Calculated properties

When the point defect Ru_Hf in baddeleyite-type hafnium(IV) oxide (most stable geometry for each charge state) is calculated with DD-r2SCAN (remark: not checked against measurements), the (+/0) donor level above the valence band is 2.21 eV, the pressure coefficient of ε(+1/0) − E_V is 7 meV/GPa and the pressure coefficient of E_C − ε(+1/0) is 1 meV/GPa.
When the point defect C_O in beta-gallium sesquioxide (C2/m) (O site surrounded by 3 Ga atoms averaging 1.91 Å away, m_tot(q = +2) = 0 μB, m_tot(q = +1) = 1 μB, q = +1 not in its ground-state configuration) is calculated with HISS (remark: one charge is never the lowest (negative U); this method missed its lab check), the (2+/+) double donor level above the valence band is 3.47 eV and the (2+/+) double donor level below the conduction band is 1.92 eV.
We ran r2SCAN with HSE06 band edges on the point defect P_i in hafnium zirconate (HfZrO4) (Cmmm) (remark: a lower state may be missing; a charge may not be stable; the host's gap may be too narrow; the carriers probably lie mostly on the host's atoms) and found that its (3-/4-) transition level above the valence band is 4.62 eV, its (3-/4-) transition level below the conduction band is 0.68 eV, its (4-/5-) transition level above the valence band is 4.76 eV and its (4-/5-) transition level below the conduction band is 0.54 eV.
When the point defect As_Si in β-trisilicon tetranitride (spin state with total moment 0 μB for defect charge -1 and 1 μB for defect charge -2) is calculated with HSE (remark: it has rearranged away from the named sites; one charge is never the lowest (negative U)), the (-/2-) double acceptor level above the valence band is 5.01 eV and the (-/2-) double acceptor level below the conduction band is 0.75 eV.
We ran HSE on Al_Si-H_i in 4H-carborundum (P63mc) (most stable geometry for each charge state) (remark: the pair may not be bound; not checked against measurements) and found that its (0/2-) transition level above the valence band is 2.58 eV, its pressure coefficient of ε(0/-2) − E_V is 1 meV/GPa and its pressure coefficient of E_C − ε(0/-2) is 1 meV/GPa.
We ran HSE on a vacancy of S in free-standing monolayer MoS2 (2H) under 4% biaxial tension (remark: the carrier is lower when delocalised; such values missed their lab check) and found that its (+/0) donor level above the valence band is -0.34 eV, its (+/0) donor level below the conduction band is 1.63 eV and its (+1/0) charge transition level relative to the vacuum level is -6.50 eV.
We ran r2SCAN with HSE06 band edges + a hydrogenic model with r2SCAN's band mass on F on O's site in WO3 (P21/c) (on the 4e site with 2 W neighbours at a mean 1.91 Å) (remark: the host's gap is unsure; this method missed its lab check) and found that its (+/0) donor level above the valence band is 3.09 eV and its (+/0) donor level below the conduction band is 0.01 eV.
When the point defect As_O in α-aluminum(III) oxide is calculated with DD-RSH-CAM (remark: the host's gap may be too wide; this method missed its lab check), the (3+/+) transition level above the valence band is 4.80 eV, the (3+/+) transition level below the conduction band is 5.18 eV, the (+/0) donor level above the valence band is 5.21 eV, the (+/0) donor level below the conduction band is 4.77 eV, the (0/-) acceptor level above the valence band is 5.86 eV and the (0/-) acceptor level below the conduction band is 4.12 eV.
We ran DD-r2SCAN on the point defect Sr_Ga in hexagonal gallium mononitride (most stable geometry for each charge state) (remark: not checked against measurements) and found that its (+/0) donor level above the valence band is 0.55 eV, its pressure coefficient of ε(+1/0) − E_V is -5 meV/GPa and its pressure coefficient of E_C − ε(+1/0) is 43 meV/GPa.
We ran G₀W₀@r2SCAN + r2SCAN relaxation energies on the point defect B_i in rutile magnesium difluoride (remark: a lower state may be missing; an unsure finite-size correction; a charge may not be stable; the host's gap may be too narrow; not converged with the cell's size; not checked against measurements) and found that its (3+/2+) triple donor level above the valence band is 7.72 eV and its (2+/+) double donor level above the valence band is 7.53 eV.
We ran HSE on Al_C-H_i in cubic diamond (carbon) (most stable geometry for each charge state) (remark: the pair may not be bound) and found that its (-/2-) double acceptor level above the valence band is 4.94 eV, its pressure coefficient of ε(-1/-2) − E_V is 4 meV/GPa and its pressure coefficient of E_C − ε(-1/-2) is 1 meV/GPa.
We ran r2SCAN+rVV10 with HSE06 band edges on the point defect Ta_Zn in cubic zinc telluride (remark: spin-orbit coupling matters here, and is left out; less sure for a partly filled d or f shell; a charge may not be stable) and found that its (2+/+) double donor level above the valence band is 0.24 eV, its (2+/+) double donor level below the conduction band is 2.08 eV, its (+/0) donor level above the valence band is 1.67 eV, its (+/0) donor level below the conduction band is 0.66 eV, its (0/-) acceptor level above the valence band is 1.90 eV and its (0/-) acceptor level below the conduction band is 0.42 eV.
We ran rev-vdW-DF2 on Cl adatom on a freestanding h-BN monolayer (remark: such values missed their lab check) and found that its (+/0) donor level above the valence band is -0.96 eV, its (+1/0) charge transition level relative to the vacuum level is -6.93 eV, its (0/-) acceptor level above the valence band is 1.52 eV and its (0/-1) charge transition level relative to the vacuum level is -4.45 eV.
When N on W's site in free-standing monolayer WSi2N4 is calculated with r2SCAN+rVV10 (remark: such values missed their lab check), the (+/0) donor level above the valence band is 0.05 eV, the (+/0) donor level below the conduction band is 2.19 eV, the (+1/0) charge transition level relative to the vacuum level is -5.17 eV, the (0/-) acceptor level above the valence band is 1.07 eV, the (0/-) acceptor level below the conduction band is 1.17 eV and the (0/-1) charge transition level relative to the vacuum level is -4.15 eV.
We ran HSE on the point defect Sb_Ga in indium gallium zinc oxide (InGaZnO4) (P2/m) (ordered cations, spin moment of 1 μB in the +1 charge state and 0 μB in the 0 charge state) (remark: one charge is never the lowest (negative U)) and found that its (+/0) donor level above the valence band is 2.50 eV and its (+/0) donor level below the conduction band is 0.52 eV.
We ran rev-vdW-DF2 on Mn on W's site beside an adatom of H in free-standing monolayer 2H-WSe2 (remark: the same atoms are lower as another defect; its spin or shape changed in this method; such values missed their lab check) and found that its (+/0) donor level above the valence band is 0.31 eV, its (+/0) donor level below the conduction band is 1.29 eV and its (+1/0) charge transition level relative to the vacuum level is -5.01 eV.
We ran r2SCAN with HSE06 band edges + a polaron self-interaction correction on the point defect K_Al in wurtzite aluminium nitride (remark: the host's gap may be too narrow) and found that its (-/2-) double acceptor level above the valence band is 2.56 eV and its (-/2-) double acceptor level below the conduction band is 3.04 eV.
When interstitial W in rhombohedral YOF (R-3m) is calculated with G₀W₀@r2SCAN + r2SCAN relaxation energies (remark: a lower state may be missing; spin-orbit coupling matters here, and is left out; less sure for a partly filled d or f shell; an unsure finite-size correction; the host's gap may be too narrow; not converged with the cell's size; not checked against measurements), the (3+/2+) triple donor level above the valence band is 2.99 eV.
We ran HSE on the point defect Si_i in Al7ScN8 (Cm) (alloy with an ordered atomic arrangement) (remark: a lower state may be missing; not converged with the cell's size; the host's gap may be too narrow; this method missed its lab check) and found that its (-/2-) double acceptor level above the valence band is 4.21 eV and its (-/2-) double acceptor level below the conduction band is 1.16 eV.
We ran DD-RSH-CAM on Zr on Y's site in YAG (Y3Al5O12) (Ia-3d) (remark: less sure for a partly filled d or f shell; the carriers may be the host's own; a charge may not be stable; the host's gap may be too wide; this method missed its lab check) and found that its (0/-) acceptor level above the valence band is 7.56 eV and its (0/-) acceptor level below the conduction band is 0.53 eV.
We ran r2SCAN with HSE06 band edges on the point defect Ag_Ga in zinc-blende gallium monoarsenide (remark: spin-orbit coupling matters here, and is left out; less sure for a partly filled d or f shell) and found that its (-/2-) double acceptor level above the valence band is 0.63 eV and its (-/2-) double acceptor level below the conduction band is 0.73 eV. Measurements on GaAs (F-43m) find a defect level above the valence band of 0.238 eV (for Ag, acceptor, second of two levels).
We ran r2SCAN+rVV10 on substitutional Au on the Mo site in freestanding 2H-MoSe2 monolayer (remark: such values missed their lab check) and found that its (0/-) acceptor level above the valence band is 1.15 eV, its (0/-) acceptor level below the conduction band is 0.42 eV, its (0/-1) charge transition level relative to the vacuum level is -4.43 eV, its (-/2-) double acceptor level above the valence band is 1.94 eV, its (-/2-) double acceptor level below the conduction band is -0.37 eV and its (-1/-2) charge transition level relative to the vacuum level is -3.64 eV.
We ran DD-RSH-CAM on In on Nb's site in B-Nb2O5 (C2/c) and found that its (0/-) acceptor level above the valence band is 1.24 eV, its (0/-) acceptor level below the conduction band is 3.72 eV, its (-/2-) double acceptor level above the valence band is 2.12 eV and its (-/2-) double acceptor level below the conduction band is 2.85 eV.
We ran r2SCAN+rVV10 with HSE06 band edges on the point defect N_i in α-germanium(II) selenide (remark: a lower state may be missing) and found that its (+/-) transition level above the valence band is 0.16 eV and its (+/-) transition level below the conduction band is 1.20 eV.